First-principles data

Q: What does LDA give for orthorhombic Ca5O13Zr4 in Cmc21, no. 36 (remark: not checked against measurements)?
A: The low-frequency dielectric constant (at 0 K) is 27.4.

Q: What does PBEsol give for monoclinic O10Sn3Sr4 in P21/c, no. 14 (remark: the Ruddlesden-Popper cell can't hold tilts that may lower it)?
A: The low-frequency dielectric constant (at 0 K) is 16.6.